DFT-r2SCAN gives MgRh2Al (space group Fm-3m) a net spin moment of 0.00 μB per atom. DFT-PBEsol predicts that AuGaAl (space group F-43m) has a net spin moment of 0.00 μB per atom.